First-principles data

cubic Y2O3 in Ia-3, defect pair of the H interstitial and interstitial O, charge +1, atom: Y with 7 O at 2.23 to 2.37 Å and 1 H at 2.35 Å, 2.3 Å from the defect / DFT (r2SCAN) / net Bader charge on Y in the ground state: 2.20 e / change in Y Bader charge relative to the perfect crystal: 0.00 e